| crystal | symmetry | case | functional | computed band-gap energy [eV] | measured |
|---|---|---|---|---|---|
| L12 Fe$_3$Ga | - | +1.5% shear, axes [001] and [110] | PBEsol+DMFT | 0.00 | - |
| rhombohedral Be$_2$MgSe$_5$Zn$_2$ | #160 | in the MgBe$_2$Zn$_2$S$_5$ lattice | TASK | 3.37 | - |
| cubic AlHf$_2$Ti | #225 | - | MN12-SX | 0.00 | - |
| CuAl | Pmmm | on the lattice of PtAl | rVV10+SOC | 0.00 | unstrained CuAl (C2/m): band gap = 0 eV (metallic, no gap) |